r2SCAN+D3(BJ) run on K2AlGaS4 (C2) (remark: doubtful: it includes the strain energy of another functional's geometry) finished: KAlS2–KGaS2 mixing energy (C2/c endmembers as reference) = 2.346 meV/atom